Q: What does r2SCAN+U+rVV10 give for Cl9Ge3V in Cc?
A: The magnetisation μ0M is 0.068 T.

Task: estimate the r2SCAN+rVV10 result for the Mössbauer hyperfine parameters of 121Sb in Bi5SbY6 in C2/m.
Answer: isomer shift (IS) at the Sb site relative to InSb 1.51 mm/s and nuclear quadrupole coupling constant of antimony -0.07 mm/s

Q: What does DFT-r2SCAN give for CaScSn6 in P4/mmm?
A: The compression modulus is 57 GPa.

Q: What does r2SCAN+rVV10 give for Cl5YZn in C2/c?
A: The theoretical smallest valence-to-conduction band separation at the same k-point is 4.72 eV.

Task: estimate the r2SCAN+rVV10 result for PdTe2 in P-3m1.
Answer: optical dielectric constant (real part, 633 nm) -24 and absorptive part ε2 of the complex permittivity for 633 nm light 22

Q: What does DFT-r2SCAN give for BaCa2MgPd in P4/mmm?
A: The interband contribution to ε2 at 0.5 eV is 32, the interband contribution to ε2 at 0.75 eV is 28, the interband contribution to ε2 at 1 eV is 23, the interband contribution to ε2 at 1.25 eV is 20, the interband contribution to ε2 at 1.5 eV is 18 and the interband contribution to ε2 at 2 eV is 9.1.

Task: estimate the DFT-r2SCAN result for CCuNa5O5 in Pmm2.
Answer: electron effective mass m* 0.76 m0

Q: What does DFT-r2SCAN give for ThCr2Si2-type Co2RbSe2?
A: The elastic stiffness C11 is 91.2 GPa, the elastic stiffness C12 is 23.2 GPa, the elastic stiffness C13 is 20.9 GPa, the elastic stiffness C33 is 61.6 GPa, the elastic stiffness C44 is 23.6 GPa and the elastic stiffness C66 is 26.7 GPa.

Task: estimate the r2SCAN+U result for NbO4Ti in I41md.
Answer: maximum sphere-projected spin moment 0.65 μB and relative energy of the lowest-lying non-altermagnetic spin structure (lowest altermagnet taken as zero) -15 meV per magnetic atom

Task: estimate the DFT-r2SCAN result for ClH2O6RbSe2Zn in P2/c.
Answer: m*_DOS (electrons) 1.4 m0, NC (300 K) 4.1e+19 per cm³, CB1–CB2 separation 0.12 eV, hole effective mass mp* 6.3 m0, hole DOS effective mass 5.8 m0 and valence band effective density of states Nv at room temperature 3.5e+20 per cm³

Q: What does r2SCAN+rVV10 give for CaC in C2/m?
A: The optical dielectric constant (real part, 633 nm) is -1.8 and the absorptive part ε2 of the complex permittivity for 633 nm light is 4.0.

Q: What does r2SCAN+rVV10 give for Ba2ScMg2Bi4 in C2/m?
A: The Drude plasma frequency is 2.30 eV, the Fermi velocity vF (rms) is 6.53 ×10⁵ m/s, the ρλ is 65.5 ×10⁻¹⁶ Ω m², the smallest intraband plasma frequency is 0.84 eV, the maximum plasma frequency is 3.75 eV and the electrical resistivity times electron mean free path (ρ·λ) for transport along the best axis is 26.4 ×10⁻¹⁶ Ω m².

Task: estimate the DFT-r2SCAN result for Ti2W in I4/mmm.
Answer: magnetisation μ0M 0.25 T and P(EF) 20 %

Q: What does DFT-r2SCAN give for Pt2Y2Zn in Immm?
A: The interband contribution to ε2 at 3 eV is 6.8 and the interband contribution to ε2 at 5 eV is 7.9.

Task: estimate the DFT-r2SCAN result for Ti6Fe5Ni in Cmmm.
Answer: density of states at the Fermi level 0.49 per eV per atom

Q: What does r2SCAN+rVV10 give for Fr3Sb2Cl9 in P-3m1?
A: The splitting of the top two valence bands is 1.90 eV.